orthorhombic Zr4C3O (Cmmm)
functional: PET-OMAD-S (machine-learned potential)
K_0: 208 GPa

orthorhombic MgScB4 (Pmmm), 1/1 SL
functional: GGA-PBEsol
K_0: 176 GPa